DFT results

MnCo2Al (space group Fm-3m, no. 225)
functional: optB88-vdW
electronic DOS in a window of about ±0.4 eV centered on the Fermi energy: 0.714 states/eV per atom
spin polarisation near the Fermi level: 69.63 %
maximum spin magnetic moment on a single atom: 2.619 μ_B

ordered Ta0.8Nb0.2Mo (space group P4/mmm, no. 123)
functional: r2SCAN meta-GGA
cell length a: 3.217 Å
unit cell dimension c: 16.09 Å
ρ: 12.93 g/cm³
mean nearest-neighbor separation: 2.785 Å
minimum nearest-neighbour distance: 2.784 Å

beta-BaV2P4O14, S substitutional on O (S_{O}) (site 5 of 7), 1-in-28 replacement
functional: DFT-LDA
theoretical widest gap in the density of states around EF: 1.640 eV
theoretical E_LUMO − E_HOMO: 0.000 eV

Nb3PdS6 (space group R-3, no. 148), (11-20) facet, film thickness 11.6 Å
functional: r²SCAN+D3(BJ)
surface formation energy: 0.68 J/m^2

MgBeZnTe3 (space group P3m1, no. 156), (11-20) facet, film thickness 10.6 Å
functional: HSE06 hybrid DFT
mean nearest-neighbor separation: 2.540 Å
film thickness t from the outermost nuclear positions: 9.352 Å
minimum nearest-neighbour distance: 2.377 Å

Ba4Ti3O10 (space group Fmm2, no. 42), S substitutional on O (S_{O}) (site 2 of 4), 1-in-20 replacement
functional: DFT (PBEsol)
theoretical widest gap in the density of states around EF: 1.826 eV
theoretical E_LUMO − E_HOMO: 1.826 eV

α-Ti (space group P63/mmc), Co substituting for Ti, 1 in 36
functional: r2SCAN meta-GGA
electronic DOS in a window of about ±0.4 eV centered on the Fermi energy: 1.196 states/eV per atom

HfTi2VSi8 (space group P1), neutral Si vacancy (next to 2 Hf, 2 Si and 4 Ti), 36-atom cell, from the pure elements
functional: PET-OMAD-S (machine-learned potential)
E_f: 1.01 eV